formula; space group; case; theory; remark; adsorption energy of NH3 on a metal or metalloid ion [eV]
orthorhombic Ag1 Au1 O6 V2; #63; (010) surface plane, on: cation; r²SCAN+U; -; -0.79
orthorhombic Lu1 O3 Rh1; #62; (100) surface plane, on: cation; r²SCAN; with the NH3 split; -1.91